Computed values

We ran LAK on r²SCAN geometries on an O atom (bonded to 2 In, 1 Ga and 1 Zn; 2.70 Å from the defect) at an O vacancy holding one H (charge -1; as H on metal; the missing O was bonded to 1 In and 2 Ga; nearest metals Ga at 1.6 Å, Ga at 1.8 Å, In at 2.3 Å, Zn at 3.2 Å and Zn at 3.2 Å) in InGaZnO4 in a low-density amorphous state at 4.75 g/cm³ (remark: such values missed their lab check; a learned potential made the glass; metals trap two of the electrons, and in HSE06 such forms are almost never as stable as charge +1) and found that its quadrupole coupling C_Q of ¹⁷O is 3.71 MHz.

We ran r2SCAN on an O atom (bonded to 1 In and 3 Zn; 2.98 Å from the defect) at an O vacancy (charge +2; the missing O was bonded to 4 Zn; nearest metals Zn at 1.9 Å, Zn at 2.0 Å, Zn at 2.1 Å, Zn at 2.5 Å and Zn at 2.9 Å) in amorphous ternary oxide containing indium and zinc in a mole ratio of 1 to 5 (remark: such values missed their lab check; a learned potential made the glass) and found that its quadrupole coupling C_Q of ¹⁷O is -1.92 MHz and its field-gradient asymmetry η is 0.41.

When an O atom (bonded to 1 In and 2 Ga; 3.37 Å from the defect) at an O vacancy (charge +2; the missing O was bonded to 1 In and 2 Ga; nearest metals Ga at 2.0 Å, In at 2.4 Å, Ga at 2.5 Å, Ga at 3.4 Å and Ga at 3.7 Å) in amorphous ternary oxide containing indium and gallium in a mole ratio of 1 to 5 is calculated with HSE06 on r²SCAN geometries (remark: such values missed their lab check; a learned potential made the glass; the structure isn't a minimum in HSE06; includes a lasting rearrangement of the glass), the quadrupole coupling C_Q of ¹⁷O is 5.77 MHz.

When an O atom (neighbours Zn at 1.85 Å (which has 3 O), In at 2.09 Å (5 O), Zn at 2.10 Å (4 O), Zn at 2.22 Å (4 O); 2.76 Å from the defect) at an O vacancy (charge 0; the missing O was bonded to 2 In and 3 Zn; nearest metals Zn at 1.7 Å, In at 2.0 Å, Zn at 2.2 Å, Zn at 2.6 Å and In at 2.6 Å) in amorphous In-Zn oxide (In:Zn = 1:1) is calculated with LAK on r²SCAN geometries (remark: such values missed their lab check; a learned potential made the glass), the quadrupole coupling C_Q of ¹⁷O is -1.08 MHz and the field-gradient asymmetry η is 0.65.

When an O atom (bonded to 2 Ga and 1 Zn; 2.71 Å from the defect) at interstitial H (charge -1; as H on metal; nearest metals Zn at 1.7 Å, Zn at 1.9 Å, Ga at 2.4 Å, Ga at 3.2 Å and Zn at 3.3 Å) in amorphous ternary oxide containing gallium and zinc in a mole ratio of 1 to 1 is calculated with r2SCAN (remark: such values missed their lab check; a learned potential made the glass; usually not the lowest form at this charge), the quadrupole coupling C_Q of ¹⁷O is 5.28 MHz and the field-gradient asymmetry η is 0.80.

When an O atom (bonded to 2 In and 2 Ga; 2.58 Å from the defect) at an O vacancy holding two H (charge +2; as one H on metal and a hydroxyl; the missing O was bonded to 3 In and 1 Ga; nearest metals In at 2.1 Å, Ga at 2.1 Å, In at 2.4 Å, In at 2.6 Å and In at 3.3 Å) in amorphous In-Ga oxide (In:Ga = 2:1) is calculated with HSE06 on r²SCAN geometries (remark: such values missed their lab check; a learned potential made the glass), the quadrupole coupling C_Q of ¹⁷O is -3.27 MHz.

When an O atom (bonded to 1 In, 1 Ga and 2 Zn; 3.20 Å from the defect) at an O vacancy (charge 0; the missing O was bonded to 1 In, 1 Ga and 1 Zn; nearest metals Ga at 1.5 Å, In at 1.7 Å, Zn at 2.3 Å, In at 3.2 Å and Zn at 3.4 Å) in amorphous In-Ga-Zn oxide (In:Ga:Zn = 4:2:3) is calculated with HSE06 on r²SCAN geometries (remark: such values missed their lab check; a learned potential made the glass), the quadrupole coupling C_Q of ¹⁷O is 2.40 MHz.

We ran r2SCAN on an O atom (bonded to 2 In, 1 Ga and 1 Zn; 2.59 Å from the defect) at interstitial H (charge +1; as a hydroxyl; nearest metals Zn at 2.4 Å, Zn at 2.4 Å, Zn at 2.5 Å, Zn at 2.7 Å and Zn at 2.8 Å) in amorphous InGaZnO_x (In/Ga/Zn molar ratio 1/1/4) (remark: such values missed their lab check; a learned potential made the glass) and found that its quadrupole coupling C_Q of ¹⁷O is -2.33 MHz and its field-gradient asymmetry η is 0.87.

When an O atom (bonded to 3 In; 3.36 Å from the defect) at interstitial H (charge +1; as a hydroxyl; nearest metals In at 2.5 Å, In at 2.7 Å, Zn at 2.8 Å, In at 2.9 Å and In at 3.0 Å) in amorphous InGaZnO_x (In/Ga/Zn molar ratio 5/1/3) is calculated with HSE06 on r²SCAN geometries (remark: such values missed their lab check; a learned potential made the glass), the quadrupole coupling C_Q of ¹⁷O is 6.44 MHz.

When an O atom (bonded to 3 In and 1 Ga; 3.15 Å from the defect) at an O vacancy (charge +2; the missing O was bonded to 1 In and 2 Ga; nearest metals Ga at 1.9 Å, In at 2.5 Å, Ga at 2.7 Å, In at 3.4 Å and Ga at 3.5 Å) in amorphous In-Ga oxide (In:Ga = 1:1) is calculated with HSE06 on r²SCAN geometries (remark: such values missed their lab check; a learned potential made the glass; includes a lasting rearrangement of the glass; the sign means little, as η is near 1), the quadrupole coupling C_Q of ¹⁷O is -3.06 MHz.

When an O atom (bonded to 1 Ga and 2 Zn; 3.20 Å from the defect) at an O vacancy (charge 0; the missing O was bonded to 1 In, 1 Ga and 2 Zn; nearest metals Ga at 1.7 Å, Zn at 1.7 Å, In at 1.8 Å, Zn at 2.3 Å and In at 3.4 Å) in amorphous InGaZnO_x (In/Ga/Zn molar ratio 1/1/2) is calculated with LAK on r²SCAN geometries (remark: such values missed their lab check; a learned potential made the glass), the quadrupole coupling C_Q of ¹⁷O is 4.01 MHz.

We ran HSE06 on r²SCAN geometries on an O atom (bonded to 1 In and 2 Ga; 2.58 Å from the defect) at an O vacancy (charge 0; the missing O was bonded to 1 In and 2 Ga; nearest metals In at 1.1 Å, Ga at 1.5 Å, Ga at 3.2 Å, Ga at 3.3 Å and Ga at 3.4 Å) in amorphous InGaZnO_x (In/Ga/Zn molar ratio 1/4/1) (remark: such values missed their lab check; a learned potential made the glass; includes a lasting rearrangement of the glass) and found that its quadrupole coupling C_Q of ¹⁷O is 3.54 MHz.